| Crystal | Symmetry | System | Theory | Remark | Result |
|---|---|---|---|---|---|
| CoSi2 | Fm-3m | K migration by the vacancy mechanism, on Si's site, paired with a vacancy of Si | optB86b-vdW on r2SCAN geometries | the same calculation in r2SCAN missed its lab check; an upper bound | activation energy of diffusion at a fixed vacancy concentration -0.35 eV |
| Hf0.5Zr0.5O2:(Mg,Ta) in the polar Pca2₁ phase, on 6.25% and 12.5% of cation sites respectively | - | unstressed, disorder represented by a single Hf13Zr13Ta4Mg2O64 quasirandom cell | DFT (LDA) | not checked against measurements | lattice constant a 5.182 Å; lattice constant b 4.967 Å; lattice constant c 4.995 Å |
| tetragonal GeO2 | - | Tc replacing Ge, charge -1, spin 1, about D2h symmetry, nucleus: Ge with 6 O at 1.85 to 1.93 Å, 3.42 Å from the atom with the most spin, mean of 4 alike | PBEsol on HSE06 geometries | rough, as it's sensitive to the k-mesh; the isotropic part lacks core polarization | isotropic ⁷³Ge hyperfine coupling a 13.1 MHz; axial ⁷³Ge hyperfine coupling b (A∥ = a + 2b) -0.06 MHz |
| MgO | Fm-3m | N on O's site next to Ti on Mg's site, charge +1, atom: O with 1 Ti at 2.04 Å and 5 Mg at 2.12 to 2.20 Å, 2.0 Å from the defect | r2SCAN ΔSCF | such values missed their lab check | core-level O 1s binding-energy shift (relative to the perfect crystal) 0.77 eV; initial-state part of the O 1s shift (relative to the perfect crystal) 1.15 eV; final-state (screening) part of the O 1s shift (relative to the perfect crystal) -0.38 eV |
| adsorbate-free Rh (111) facet | - | Co atom (in C5H5Co; bonded to 5 C, and to 3 Rh of the surface) of the adsorbed product of the step Co(C5H5)(CO)* → Co(C5H5)* + CO* (earlier: CoCp(CO)2 dissociates at its bond to CO), adsorbed at a surface density of 1.01 × 10¹⁴ per cm² | r2SCAN+rVV10 | may be in another magnetic state; the product may have lower forms | shortest bond length Co-C 2.07 Å; longest bond length Co-C 2.08 Å; shortest bond length Co-Rh (to the surface) 2.38 Å; longest bond length Co-Rh (to the surface) 2.42 Å; height above the adsorbate-free surface's top heavy atom 1.8 Å |
| AlN | - | complex formed by Li replacing Al and Ca replacing Al, charge 0, spin 1/2, about C1 symmetry, nucleus: Al with 4 N at 1.84 to 1.96 Å, 2.79 Å from the atom with the most spin | hybrid DFT (HSE06) | the isotropic part lacks core polarization | isotropic ²⁷Al hyperfine coupling a -6.28 MHz; axial ²⁷Al hyperfine coupling b (A∥ = a + 2b) 2.02 MHz |
| near-interfacial V_O in an amorphous Y2O3/SiO2 bilayer, both layers amorphous | - | mixed Si/Y coordination (2 Si, 1 Y), 1.3 Å inside a-SiO2 from interface 1 | HISS | one site in one model; a metastable level in HSE06; includes a wider rearrangement of the stack; not converged with the cell's size; the same calculation in HSE06 missed its lab check | transition level above valence band of amorphous Y2O3 (+2/+1) 3.26 eV; transition level above valence band of amorphous Y2O3 (+1/0) 2.39 eV |
| hydroxylated monoclinic ZrO2(-111) with 4.5 bridging OH per nm² | - | ordered monolayer of the aminosilane C22H49NSi (O-H* + R-SiMe2(NMe2) → O-SiMe2R* + HNMe2, R = octadecyl), molecular coverage 2.25 nm⁻², 1 per periodic cell | rev-vdW-DF2 | not checked against measurements; includes a rearrangement of the surface | reaction energy per molecule (from the uncoated surface and the gas, negative if favourable) -2.31 eV; reaction energy per area (from the uncoated surface and the gas, negative if favourable) -5.2 eV/nm² |
| individual Cl atom on an uncovered GaAs(110) substrate | - | - | rev-vdW-DF2 | not checked against measurements | adsorption energy from the free atom (negative if bound) -2.673 eV |
| Zn4SeS3 | #215 | Br replacing Se, ordered alloy | DD-RSH-CAM + a hydrogenic model with r2SCAN's band mass | this method missed its lab check | transition level above valence band (+1/0) 3.67 eV; transition level below conduction band (+1/0) 0.03 eV |
| Co(0001) (clean surface) | - | ordered monolayer of the amine C10H6F17N (R-NH2 → RNH2*, R = 1H,1H,2H,2H-perfluorodecyl), molecular coverage 2.72 nm⁻², 1 per periodic cell | r2SCAN+rVV10 on rev-vdW-DF2 geometries | not checked against measurements | reaction energy per molecule (from the uncoated surface and the gas, negative if favourable) -1.82 eV; work function of the uncoated surface 5.11 eV |
| amorphous In-Zn oxide (In:Zn = 1:5) | - | Zn atom (bonded to 4 O and 1 H; to 4 O without the defect; 1.81 Å from the defect) at interstitial H (charge -1; as H on metal; nearest metals In at 1.8 Å, Zn at 1.8 Å, Zn at 2.8 Å, Zn at 2.9 Å and Zn at 3.0 Å) | DFT (r2SCAN) | such values missed their lab check; a learned potential made the glass; usually not the lowest form at this charge; the sign means little, as η is near 1 | quadrupole coupling C_Q of ⁶⁷Zn -22.6 MHz; field-gradient asymmetry η 0.95 |
| wurtzite GaN | P63mc | Sn on Ga's site next to interstitial H, charge +1, spin 1/2, about Cs symmetry, nucleus: N with 3 Ga at 1.95 to 1.96 Å and 1 Sn at 2.07 Å, 2.07 Å from the atom with the most spin, mean of 2 alike | hybrid DFT (HSE06) | this charge is never the stable one | principal ¹⁴N hyperfine value (smallest in size) 22.4 MHz; principal ¹⁴N hyperfine value (middle in size) 22.4 MHz; principal ¹⁴N hyperfine value (largest in size) 37.7 MHz; core-polarization part of the isotropic ¹⁴N hyperfine coupling -4.66 MHz |
| isolated Au atom adsorbed at the B-type ledge of Al(111) (triangular microfacet geometry) | - | - | transition-state theory on RPBE with r2SCAN+rVV10's prefactor | the same calculation in r2SCAN+rVV10 missed its lab check on barriers; only a scale, as the barrier is under 3 kT | rate per path of hopping on the terrace (250 °C) 1.4e+11 s⁻¹; rate per path of hopping on the terrace (400 °C) 2.4e+11 s⁻¹ |
| polar orthorhombic (Pca21) ZrO2 with Zn on 3.12% of the cation sites and compensating vacancies on 1.56% of the O sites | - | (001) film at -2% biaxial strain, one quasi-random Zr31ZnO63 cell, uniform polarization reversal with oxygen crossing the cation planes, through Pbcm | DFT (PBEsol) | not checked against measurements | switching barrier 110.3 meV per formula unit; energy of the reversed state relative to the start, with the dopants left in place 0.0 meV per formula unit; spontaneous polarization (half the charge switched along c) 63.9 μC/cm² |
| gas-phase ligand exchange Ir(CH2CHCHCH2)Cp + AlCl3 → Ir(CH2CHCHCH2)Cl + AlCpCl2 | - | - | PBE0-D3(BJ)//ωB97X-D3(BJ) | not checked against measurements | reaction enthalpy at 298 K 152.9 kJ/mol |
| In-Ga-Zn oxide (amorphous, 1:3:2 metal atomic ratio) | - | O atom (bonded to 1 In, 1 Ga and 2 Zn; 3.79 Å from the defect) at interstitial H (charge -1; as a hydroxyl; nearest metals Ga at 2.5 Å, Zn at 2.5 Å, Zn at 2.6 Å, Ga at 2.7 Å and In at 2.9 Å) | HSE06 on r2SCAN geometries | such values missed their lab check; a learned potential made the glass; metals trap two of the electrons, and in HSE06 such forms are almost never as stable as charge +1; includes a lasting rearrangement of the glass | quadrupole coupling C_Q of ¹⁷O -4.46 MHz |
| rutile SnO2 | - | Ca replacing Sn, charge -1, spin 1/2, about Cs symmetry, nucleus: O with 3 Sn at 2.07 to 2.10 Å, 2.84 Å from the atom with the most spin, mean of 2 alike | hybrid DFT (HSE06) | - | principal ¹⁷O hyperfine value (smallest in size) 1.48 MHz; principal ¹⁷O hyperfine value (middle in size) 1.74 MHz; principal ¹⁷O hyperfine value (largest in size) -10.9 MHz; core-polarization part of the isotropic ¹⁷O hyperfine coupling 3.19 MHz |
| cleavage of the Ge–Si bond by aqueous HF2⁻ in the GeH2F-SiH3 cluster model of SiGe | - | explicit solvation by 3 further H2O, 1 mol dm⁻³ etchant, by an associative mechanism | ωB97M-V/SMD//B3LYP-D4 | this method missed its lab check | electronic energy of the reactant complex relative to the separated reactants -37.3 kJ/mol; electronic energy of the first intermediate relative to the separated reactants (adduct) -38.5 kJ/mol; electronic energy of the second intermediate relative to the separated reactants (with the bond broken and a new group on the center) 99.0 kJ/mol; electronic energy of the third transition state relative to the separated reactants (Ge-F forms and 2 H transfers) 98.9 kJ/mol; electronic energy of the product complex relative to the separated reactants -72.6 kJ/mol |
| gas-phase dissociation SbCl2(OtBu)⁻ → SbCl(OtBu) + Cl⁻ | - | - | ωB97M-V//ωB97X-D3(BJ) | not checked against measurements | dissociation energy at 0 K 1.47 eV |
| one Zr atom on a free-standing h-BN sheet, one layer thick, with a 21.8° grain boundary built from 5-7 dislocation cores with N-N bonds | - | - | HSE06+rVV10 on r2SCAN+rVV10 geometries | not checked against measurements; a trap on the path costs more to leave; from below, a trap on the path costs more to leave; the highest hop lies on one face, not in the crossing; assumes that the spin changes freely | barrier to pass through the sheet from where it lands (from above) 0.72 eV; barrier to pass through the sheet from where it lands (from below) 0.76 eV |
| β-Ga2O3 | - | complex formed by Ti replacing Ga and Ca replacing Ga, charge +1, spin 1/2, on the Ga site with 6 O at a mean 2.00 Å and the Ga site with 6 O at a mean 2.00 Å, about C1 symmetry, nucleus: Ca with 6 O at 2.14 to 2.30 Å, part of the defect, 2.3 Å from the atom with the most spin | PBEsol on HSE06 geometries | the isotropic part lacks core polarization | isotropic ⁴³Ca hyperfine coupling a 2.21 MHz; axial ⁴³Ca hyperfine coupling b (A∥ = a + 2b) -0.18 MHz |
| Al(N(CH3)2)2[CH3C(NCH3)2] surface species on the Al/Rh-terminated (110) facet of RhAl | - | Me-amd: N,N'-dimethylacetamidinate | detailed balance with unit sticking on optB88-vdW//rev-vdW-DF2 | the same calculation in rev-vdW-DF2 missed its lab check on binding energies | log10 of the desorption rate constant in s⁻¹ (300 °C) -0.2 |
| In-Ga-Zn oxide (amorphous, 1:2:1 metal atomic ratio) | - | O atom (bonded to 1 In and 2 Ga; 3.92 Å from the defect) at interstitial H (charge +1; as a hydroxyl; nearest metals Ga at 2.4 Å, Ga at 2.5 Å, In at 2.6 Å, Ga at 2.7 Å and In at 3.0 Å) | DFT (r2SCAN) | such values missed their lab check; a learned potential made the glass | quadrupole coupling C_Q of ¹⁷O 6.09 MHz; field-gradient asymmetry η 0.36 |